Computed values

With r²SCAN+rVV10, we obtain for tetragonal (P42/nmc) ZrO2 with Al on 6.25% of the cation sites and V on 6.25% of the cation sites (stress-free, one quasi-random Zr28Al2V2O64 cell) (remark: the tetragonal cell is distorted, and is tetragonal only on average) a ρ of 5.781 g/cc and an effective frequency of the polar lattice vibrations of 271 cm^-1.
With r²SCAN+rVV10, we obtain for N-doped tetragonal (P42/nmc) ZrO2 with N on 3.12% of anion sites and charge-compensating O vacancies on 1.56% of O sites (clamped to the polar phase's (111) plane at -2% biaxial strain, in its own lowest orientation, Zr32O61N2 cell) a ρ of 6.108 g/cc and an effective frequency of the polar lattice vibrations of 212 cm^-1.